Calculated properties

r²SCAN+rVV10 run on adsorbed methanol on the bare (111) surface of platinum, molecularly adsorbed at 0.94 per nm² finished: shortest bond from adsorbate O to surface Pt = 2.27 Å, largest change in C-O bond length on adsorption = 0.023 Å, largest change in O-H bond length on adsorption = 0.008 Å, largest change in C-H bond length on adsorption = -0.004 Å